Calculated properties

| Formula | Space group | Functional | Result |
|---|---|---|---|
| Li2UNbO6 | P21/c | r2SCAN+U | net magnetic moment μ 0.0 Bohr magnetons per atom |
| Ba4Al3Si5 | P-6m2 | r²SCAN | bulk resistivity times mean free path along the axis where the product is largest 87.0 ×10⁻¹⁶ Ω m² |
| TlRuV2O8 | C2/m | r²SCAN | energy separation to the next valence band of the same spin 0.11 eV |
| Ca2Pt3ZnGe4 | P-4m2 | r²SCAN | imaginary dielectric function ε2 (interband only) at 3 eV 8.0; imaginary dielectric function ε2 (interband only) at 5 eV 6.8 |
| CaLaNi2P2 | P-3m1 | r²SCAN | CIELAB lightness L* 74; color coordinate a* -5; b* value 19; colour coordinate C* (CIELAB) 20 |
| K2Ni(H2P2O7)2·2H2O | P-1 | r2SCAN+U | average spin moment per Ni atom including induced moments 2 μ_B |
| Hg3ZrO2F6 | P-3m1 | r2SCAN+rVV10 shifted to the HSE06 gap | RI (long-wavelength limit) 1.71; ion-clamped dielectric constant 2.91; index of refraction n for 589 nm light 1.73; birefringence in the long-wavelength limit 0.141; birefringence (λ = 589 nm) 0.157; Abbe's number 34 |
| C10H10Cl10Cu3N2 | P-1 | r2SCAN+rVV10 shifted to the HSE06 gap | threshold energy for direct absorption of 1 per micrometer 3.06 eV; computed optical absorption onset relative to Eg 0.23 eV; threshold energy for direct absorption of 10 per micrometer 3.09 eV; α_dir(589 nm) 0.00 per μm; theoretical maximum power conversion efficiency of a 0.5 μm thick solar cell from direct absorption 3.0 % |
| Ba2ScZrSe6 | Fm-3m | r2SCAN+rVV10 | N(EF) 0.36 per eV per atom |
| Ba5Si | C2/m | r²SCAN | heat of formation -0.2 eV/atom |
| Tl2Cu3Br8 | C2/m | r2SCAN+U+rVV10 | real relative permittivity (n² − k²) at 633 nm -0.04; imaginary dielectric function ε2(633 nm) 3.9 |
| Cs3SiS3 | C2/m | r2SCAN+rVV10 | electron DOS effective mass 1.6 m_0; electron effective density of states (Nc) at room temperature 5.1e+19 cm⁻³; splitting between the lowest and second-lowest conduction bands 0.49 eV; hole effective mass mh* 1.9 m_0; m*_DOS,h 2.7 m_0; effective density of states in the valence band at room temperature 1.1e+20 cm⁻³ |